Crystal & System & Method & Remark & Result \\
\hline
NiF2(110) & reaction Ni(CH3)2* → Ni vacancy + Ni(CH3)2(g) at a top Ni atom (originally bonded to 5 F), 1.20 nm² cell & ωB97M-V//r2SCAN+rVV10 & not checked against measurements; another spin state is close in energy; includes a rearrangement of the surface & desorption energy of the etching product 2.80 eV \\
surface-hydroxylated m-ZrO₂(1̄11) (4.5 OH_br/nm²) & Cl atom (in Cl3Si; bonded to Si, and to Zr of the surface; one of 2 alike) of the adsorbed product of the step O-H* + SiCl4 → O-SiCl3* + HCl, coverage 0.75 per nm² & HSE06 ΔSCF on r2SCAN+rVV10 geometries & its lab check passed, but had no case like this; the product may have lower forms & binding energy E_b of the chlorine 2p3/2 level with respect to the vacuum level of the surface without adsorbates (calibrated to one measured line) 205.08 eV \\